Computed values

| Crystal | Space group | Case | Theory | Remark | Result |
|---|---|---|---|---|---|
| monoclinic hafnium oxide | - | O–Si complex (O_i–Si_Hf), charge +1, spin 1/2, about C1 symmetry, nucleus: O with 1 Si at 1.77 Å and 2 Hf at 2.08 to 2.18 Å, 2.28 Å from the atom with the most spin | DD-PBE0 on HSE06 geometries | - | isotropic ¹⁷O hyperfine coupling a -15.8 MHz; axial ¹⁷O hyperfine coupling b (A∥ = a + 2b) -15.2 MHz; quadrupole coupling eQVzz/h of ¹⁷O -3.13 MHz; net spin on the atom (in its Voronoi cell) 0.087 electrons |
| alpha-quartz SiO2 | P3221 | As on Si's site next to P on Si's site, charge +1, spin 1/2, about C1 symmetry, nucleus: O with 1 P at 1.52 Å and 1 As at 2.01 Å, 2.01 Å from the atom with the most spin | hybrid DFT (HSE06) | this charge is never the stable one | isotropic ¹⁷O hyperfine coupling a -164 MHz; axial ¹⁷O hyperfine coupling b (A∥ = a + 2b) -37.3 MHz; quadrupole coupling eQVzz/h of ¹⁷O -6.07 MHz; field-gradient asymmetry η 0.78; net spin on the atom (in its Voronoi cell) 0.223 electrons; net s spin on the atom (in its PAW sphere) 0.019 electrons |
| α-Al2O3 | R-3c | N on O's site next to a vacancy of O, charge 0, spin 1/2, about C1 symmetry, nucleus: O with 4 Al at 1.85 to 1.98 Å, 1.85 Å from the atom with the most spin | hybrid DFT (HSE06) | - | isotropic ¹⁷O hyperfine coupling a -15.3 MHz; axial ¹⁷O hyperfine coupling b (A∥ = a + 2b) -3.15 MHz; quadrupole coupling eQVzz/h of ¹⁷O 2.29 MHz; field-gradient asymmetry η 0.58; net spin on the atom (in its Voronoi cell) 0.023 electrons; net s spin on the atom (in its PAW sphere) 0.002 electrons |